Simulation summary

| Formula | Symmetry | System | Theory | Remark | Result |
|---|---|---|---|---|---|
| one W adatom on free-standing monolayer 1H-MoS₂ with two S vacancies, one per face at the closest possible separation, under 4% biaxial tensile strain | - | - | rev-vdW-DF2 on r²SCAN+rVV10 geometries | the same calculation in r2SCAN+rVV10 missed its lab check | binding strength at the deepest site, measured from the isolated atom (positive if bound) 6.82 eV; ETS − E_free atom for penetration through the sheet -5.02 eV; energy change from an adatom on the pristine sheet to the most stable site -1.47 eV; energy relative to an adatom on the pristine sheet at the transition state for passing through 0.33 eV |
| rhodium | Fm-3m | pair of substitutional aluminum (replacing rhodium) and interstitial carbon atoms, supercell with 108 lattice sites | PBEsol on rescaled r²SCAN geometries | not checked against measurements | Eb of the most stable configuration found (Eb > 0 for attraction) 0.123 eV |